At the GGA-PBEsol level, a neutral vacancy on the cobalt sublattice (V_Co) in a sheet of CoCl3 (periodic cell with 32 atoms) shows a total magnetic moment per cell of 3 μB and a largest single-site spin moment (m_max) of 0.477 μB. According to PBEsol+SOC, a (001) slab of Cu4MnTe4 (I-42m, No. 121) (5.9 Å slab) has a surface energy per unit area of 0.6 J/m^2.